First-principles data

Q: What does rev-vdW-DF2 give for a neutral vacancy on the Pd sublattice (site 1 of 3) in Ba2SrPd9 [C2/m] (calculated in a cell of 36 atoms)?
A: The density of states within about 0.4 eV of the Fermi level is 0.712 states/eV per atom.

Q: What does r2SCAN+SOC give for Zr6Zn5In [Immm]?
A: The density of states within about 0.4 eV of the Fermi level is 0.624 states/eV per atom.

Q: What does TASK give for Zn substituting for Cu (site 2 of 2) in Cu6InSn [P-6m2] (1 in 18)?
A: The density of states within about 0.4 eV of the Fermi level is 0.246 states/eV per atom.

Task: estimate the DFT-r2SCAN result for Ca3InNSb2 [Immm].
Answer: density of states within about 0.4 eV of the Fermi level 0.125 states/eV per atom

Q: What does r2SCAN+rVV10 give for Ni on the Au site in L11 AuCu (1/16 substitution)?
A: The density of states within about 0.4 eV of the Fermi level is 0.318 states/eV per atom.

Q: What does HLE17 give for a neutral Nb-on-Zr antisite (next to 1 C and 5 N) in Zr5NbCN5 [P4/mmm] (48-atom cell)?
A: The density of states within about 0.4 eV of the Fermi level is 0.338 states/eV per atom.

Q: What does DFT-HSE06 give for SrLaTi2O6 [I-42m]?
A: The density of states within about 0.4 eV of the Fermi level is 0.242 states/eV per atom.

Q: What does DFT (LDA) give for S substituting for O in CaCuO2 [P4/mmm] (1 in 16)?
A: The density of states within about 0.4 eV of the Fermi level is 0.234 states/eV per atom.

Q: What does DFT-HSE06 give for Ca3Cu6As3SbP2 [P31m]?
A: The density of states within about 0.4 eV of the Fermi level is 0.501 states/eV per atom.

Q: What does revTPSS give for CeMo2CSi2 [P4/mmm]?
A: The density of states within about 0.4 eV of the Fermi level is 1.177 states/eV per atom.

Q: What does r2SCAN+D3(BJ) give for a neutral vacancy on the Ca sublattice in CaCu4Si3 [P4/mmm] (calculated in a cell of 32 atoms)?
A: The density of states within about 0.4 eV of the Fermi level is 0.377 states/eV per atom.

Task: estimate the DFT-HSE06 result for Sc3SbSe2 [C2/c].
Answer: density of states within about 0.4 eV of the Fermi level 0.430 states/eV per atom

Task: estimate the r2SCAN+rVV10 result for a neutral Cu-on-Ni antisite (6-fold site) in CuCo3Ni2S8 [R3m] (28-atom cell).
Answer: density of states within about 0.4 eV of the Fermi level 0.496 states/eV per atom

Q: What does DFT (LDA) give for Ta4SeS11 [Pm]?
A: The density of states within about 0.4 eV of the Fermi level is 0.185 states/eV per atom.

Task: estimate the PBEsol+SOC result for Mn on the W site in D019 WIr3 (25% Mn doping).
Answer: density of states within about 0.4 eV of the Fermi level 0.652 states/eV per atom, net spin moment of the cell 3.11 μB, largest spin moment on one atom 3.050 μB and largest orbital moment on one atom, in size 0.165 μB

Q: What does r2SCAN+rVV10 give for Nb2WReSe8 [Pmm2] (remark: doubtful)?
A: The density of states within about 0.4 eV of the Fermi level is 0.373 states/eV per atom and the spin polarisation near the Fermi level is -23.37 %.